DFT results

According to DFT (PBEsol), Cd2Hg2SeTe3 (R3m, no. 160) has a bulk elastic modulus of 43 GPa.
According to PET-OMAD-S (machine-learned potential), La3LuS4TeSe (P1) has an average volume per atom of 32 A^3/atom.